Computed values

## amorphous InGaZnO4 with 6.9 OH per nm², O atom (in CO2; bonded to C, and to 2 Zn of the surface) of reacted CO2 (turned into CHO3 (with OH from the slab, on In and Zn)), coverage 0.86 per nm²
PBEsol ΔSCF on r²SCAN+rVV10 geometries results
remark: not checked against measurements; one small patch, and a learned potential made the glass; the surface is metastable, as it has a lower form; other products may be lower
core-level O 1s binding-energy shift (relative to O bonded to C in gaseous CO2): -4.38 eV

## amorphous In-Ga mixed oxide with a molar In-to-Ga ratio of 3:1, O atom (of a hydroxyl; neighbours In at 2.13 Å (which has 6 O), In at 2.27 Å (6 O), In at 2.30 Å (6 O); H at 1.003 Å; 1.0 Å from the defect) at interstitial H (charge +1; as a hydroxyl; nearest metals In at 2.5 Å, In at 2.7 Å, In at 2.7 Å, In at 2.9 Å and In at 3.0 Å)
HSE06 ΔSCF on r²SCAN geometries results
remark: a learned potential made the glass; includes a lasting rearrangement of the glass; without the cell's charged background, about 0.2 eV higher per unit of positive charge
core-level O 1s binding-energy shift (relative to its element's mean in the defect-free film): 1.56 eV